[transition-state theory on optB88-vdW//r2SCAN+rVV10] bare Ru(0001), HfCl4 adsorbed on a full inhibitor layer of benzenethiol (bound by PhSH → C6H5* + S* + ½ H2; 1.9 per nm²), 1.57 nm² cell (remark: not checked against measurements; the inhibitors move aside, over an unknown barrier; with estimated vibrations): Arrhenius activation energy E_a,des for desorption of the intact molecule, T = 250 °C = 0.72 eV, lg(k_des/s⁻¹), molecular desorption, T = 150 °C = 9.0, lg(k_des/s⁻¹), molecular desorption, T = 250 °C = 10.6, lg(k_des/s⁻¹), molecular desorption, T = 350 °C = 11.7
[transition-state theory on optB88-vdW//r2SCAN+rVV10] amorphous SiO2 surface with an OH density of 4.1 nm⁻², Mo(CO)6 adsorbed on a full inhibitor layer of bis(dimethylamino)dimethylsilane (bound by SiMe2(NMe2)2 + H* → SiC4H12N* + C2H7N; 2.1 per nm²), 1.45 nm² supercell (remark: not checked against measurements; one patch of a glass that a learned potential made; the slab has a lower form; with estimated vibrations): Arrhenius activation energy E_a,des for desorption of the intact molecule, T = 250 °C = 0.65 eV, lg(k_des/s⁻¹), molecular desorption, T = 150 °C = 8.7, lg(k_des/s⁻¹), molecular desorption, T = 250 °C = 10.2, lg(k_des/s⁻¹), molecular desorption, T = 350 °C = 11.2
[transition-state theory on HSE06-D3(BJ)//r2SCAN+rVV10] amorphous Si3N4 surface with 4.3 NH2 nm⁻² and 4.3 NH nm⁻², bis(ethylcyclopentadienyl)ruthenium adsorbed on a full inhibitor layer of CF3COOH (bound by CF3COOH + NH2* → C2O2F3* + NH3; 3.4 per nm²), less one molecule per cell,, 1.16 nm² supercell (remark: not checked against measurements; one patch of a glass that a learned potential made; the slab has a lower form; with estimated vibrations): Arrhenius activation energy E_a,des for desorption of the intact molecule, T = 250 °C = 0.70 eV, lg(k_des/s⁻¹), molecular desorption, T = 150 °C = 9.9, lg(k_des/s⁻¹), molecular desorption, T = 250 °C = 11.5, lg(k_des/s⁻¹), molecular desorption, T = 350 °C = 12.6
[transition-state theory on rev-vdW-DF2//r2SCAN+rVV10] bare W(110) slab, trichloro(cyclopentadienyl)hafnium adsorbed on a full inhibitor layer of butanethiol (bound by BuSH → C4H9* + S* + ½ H2; 2.7 per nm²), less one molecule per cell,, 1.48 nm² supercell (remark: not checked against measurements; with estimated vibrations): Arrhenius activation energy E_a,des for desorption of the intact molecule, T = 250 °C = 1.54 eV, lg(k_des/s⁻¹), molecular desorption, T = 150 °C = 0.3, lg(k_des/s⁻¹), molecular desorption, T = 250 °C = 3.8, lg(k_des/s⁻¹), molecular desorption, T = 350 °C = 6.2
[transition-state theory on HSE06-D3(BJ)//r2SCAN+rVV10] amorphous HfO2 surface with an OH density of 6.7 nm⁻², tetrakis(dimethylamido)hafnium adsorbed on a full inhibitor layer of ethanol (bound by EtOH + OH* → C2H5O* + H2O; 5.9 per nm²), less one molecule per cell,, 1.19 nm² supercell (remark: not checked against measurements; one patch of a glass that a learned potential made; with estimated vibrations): Arrhenius activation energy E_a,des for desorption of the intact molecule, T = 250 °C = 0.83 eV, lg(k_des/s⁻¹), molecular desorption, T = 150 °C = 9.2, lg(k_des/s⁻¹), molecular desorption, T = 250 °C = 11.1, lg(k_des/s⁻¹), molecular desorption, T = 350 °C = 12.4
[transition-state theory on optB88-vdW//r2SCAN+rVV10] amorphous Al2O3 surface with an OH density of 7.2 nm⁻², WCl5 adsorbed, 1.11 nm² supercell (remark: not checked against measurements; includes a surface proton's move; one patch of a glass that a learned potential made; the adsorbed molecule has a nearly broken bond; the slab has a lower form): Arrhenius activation energy E_a,des for desorption of the intact molecule, T = 250 °C = 2.02 eV, lg(k_des/s⁻¹), molecular desorption, T = 150 °C = -5.2, lg(k_des/s⁻¹), molecular desorption, T = 250 °C = -0.6, lg(k_des/s⁻¹), molecular desorption, T = 350 °C = 2.5, lg(k_des/s⁻¹), molecular desorption, T = 450 °C = 4.8
[transition-state theory on ωB97M-V//r2SCAN+rVV10] amorphous Ta2O5 with 4.7 OH per nm², bis(tert-butylimido)bis(dimethylamido)molybdenum adsorbed, 1.27 nm² cell (remark: not checked against measurements; a lower, reacted state exists; crowded by its periodic images; one patch of a glass that a learned potential made; the slab has a lower form): Arrhenius activation energy E_a,des for desorption of the intact molecule, T = 250 °C = 1.91 eV, lg(k_des/s⁻¹), molecular desorption, T = 150 °C = -0.9, lg(k_des/s⁻¹), molecular desorption, T = 250 °C = 3.5, lg(k_des/s⁻¹), molecular desorption, T = 350 °C = 6.4, lg(k_des/s⁻¹), molecular desorption, T = 450 °C = 8.5